Computed values

At the optB88-vdW level, a neutral Se vacancy (site 5 of 5) in Pt3TeSe5 in Cm (27-atom cell, from the pure elements) (remark: doubtful: it includes the strain energy of another functional's geometry) shows a formation energy of 2.00 eV.
According to DFT (r2SCAN), neutral As_In in AlAs3GaIn in P3m1, #156 (relative to the pure elements, supercell of 24 atoms) (remark: doubtful: it includes the strain energy of another functional's geometry) has a formation energy of 1.90 eV.